Calculated properties

DD-r2SCAN run on InP, rhenium on the indium site, energetically preferred configuration in each charge state finished: elastic dipole P at charge +1, Fermi level at the valence band maximum, with P_ij = P δ_ij (positive for expansion of the host) = -5.1 eV
RPBE at r2SCAN's lattice run on BN (space group F-43m), C on N's site next to a vacancy of B, charge 0, C3v symmetry finished: average distance between the defect C atom and 3 neighboring B atoms = 1.553 Å